With SG4, we obtain for Bi-site Sn (site 1 of 3) in Bi5 La6 Sb1 (space group C2/m) (site fraction 1/15) (remark: doubtful: it includes the strain energy of another functional's geometry) a substitution energy of 0.97 eV. Calculations on Sn-site Zn in rock salt SnSe (site fraction 1/16) with vdW-DF3-opt2 yield a substitution energy of 0.38 eV. With r2SCAN+rVV10, we obtain for F-site Br in Cl2 F1 Fe1 K1 (space group P4/mmm) (site fraction 1/6) a substitution energy of 3.09 eV. Calculations on Sb-site Si in C1 Hf2 Sb1 (space group R3̄m) (site fraction 1/7) with PET-MAD-S 1.6 (machine-learned potential) yield a substitution energy of 0.29 eV.